According to DFT (r2SCAN), a (01-15)-oriented Ti5Al2C3 MAX phase surface has a specific surface energy of 2.2 J m⁻². According to DFT (r2SCAN), the (100) surface of potassium barium niobium oxide K4BaNb5O15 [C2/m, #12] has a specific surface energy of 0.9 J m⁻². According to DFT (r2SCAN), the (01-18) surface of Be2TeSe [R3m] has a specific surface energy of 0.4 J m⁻². At the r2SCAN+rVV10 level, a (100)-oriented KZrS2F surface [Pnma, #62] shows a specific surface energy of 0.2 J m⁻². According to DFT (r2SCAN), the (010) surface of orthorhombic CaHfO3 [Pnma] has a specific surface energy of 1.4 J m⁻². According to DFT (r2SCAN), a (11-20)-oriented ScSbTe3 surface [R3m, #160] has a specific surface energy of 0.5 J m⁻². According to DFT (r2SCAN), a (100)-oriented lithium cyanide surface [Pnma, #62] has a specific surface energy of 0.2 J m⁻². At the DFT (r2SCAN) level, the (311) surface of La-Ag-Au-Cd compound La2AgAuCd [Cmmm, #65] shows a specific surface energy of 0.8 J m⁻². At the DFT-PBEsol level, a (21-30)-oriented wurtzite mercury(II) sulfide surface shows a specific surface energy of 0.2 J m⁻². According to r2SCAN+rVV10, a (103)-oriented Y2TeSe2 surface [Immm, #71] has a specific surface energy of 0.6 J m⁻². According to r2SCAN+rVV10, the (22-1) surface of C6H14N4 [C2/c] has a specific surface energy of 0.1 J m⁻². According to DFT (r2SCAN), the (110) surface of Hf2Ni [I4/mcm] (no spin) has a specific surface energy of 2.2 J m⁻². At the DFT (r2SCAN) level, the (-111) surface of zirconium tin oxide Zr3SnO8 [P1, #1] shows a specific surface energy of 1.3 J m⁻². According to DFT (r2SCAN), a (21-31)-oriented zirconium monotelluride surface [P-6m2, #187] has a specific surface energy of 0.9 J m⁻². According to DFT (r2SCAN), the (10-12) surface of scandium zirconium nitride ScZr2N3 [P-3m1, #164] has a specific surface energy of 1.6 J m⁻². According to DFT (r2SCAN), a (10-12)-oriented NiAs-type manganese monoantimonide surface [P6_3/mmc, #194] has a specific surface energy of 0.7 J m⁻². At the DFT (r2SCAN) level, the (100) surface of β-AgVO3 [Cm] shows a specific surface energy of 0.4 J m⁻². At the DFT (r2SCAN) level, the (100) surface of BaLu2Te4 [Pnma] shows a specific surface energy of 0.4 J m⁻². At the DFT (r2SCAN) level, the (110) surface of magnesium beryllium selenide MgBe2Se3 [Cmc2_1, #36] shows a specific surface energy of 0.5 J m⁻². At the DFT (r2SCAN) level, the (211) surface of Ti-Cr-Rh compound Ti2CrRh [Fm-3m, #225] shows a specific surface energy of 2.3 J m⁻². At the DFT (r2SCAN) level, the (11-2) surface of barium zirconium fluoride BaZr2F10 [C2/c, #15] shows a specific surface energy of 0.3 J m⁻². At the DFT (r2SCAN) level, the (001) surface of cesium telluride Cs3Te22 [I4/m, #87] shows a specific surface energy of 0.1 J m⁻². According to DFT (r2SCAN), the (100) surface of ZrPtPb [F-43m] (remark: may be polar) has a specific surface energy of 1.8 J m⁻². At the DFT (r2SCAN) level, the (1-20) surface of Mg6Ni [P-1] (no spin) shows a specific surface energy of 0.8 J m⁻².